Computed values

Compound  Space group  Method  Remark  E$_{mix}$ (ref. La$_2$TiZnAs$_2$O$_2$ and La$_2$TiZnBi$_2$O$_2$, both P$\bar{4}$m2) [meV per atom]
orthorhombic AsBi$_3$La$_4$O$_4$Ti$_2$Zn$_2$  Fmm2, No. 42  SevenNet-l3i5 (machine-learned potential)  doubtful: the cell and its end members may not have kept one structure  -3.172